DFT results

Hf$_{2}$Nb$_{2}$TiC$_{5}$ (space group R3m, #160), manganese substitutional on titanium, substituted fraction x = 1/4 by DFT (PBEsol) → ΔE$_{sub}$ 3.04 eV
Sr6AgMg (space group Fmmm) by r2SCAN meta-GGA → theoretical band gap E$_{g}$ 0.00 eV
Be$_{12}$W (space group I4/mmm, #139), neutral beryllium-site vacancy (12-fold site), 52-atom supercell, W-rich conditions by HSE06 hybrid DFT (remark: doubtful: it includes the strain energy of another functional's geometry) → formation energy 1.65 eV
Ag2Al (space group C2/m), (100) surface, 19.8 Å film by HSE06 hybrid DFT (remark: doubtful: it includes the strain energy of another functional's geometry) → surface energy per unit area 1.00 J/m^2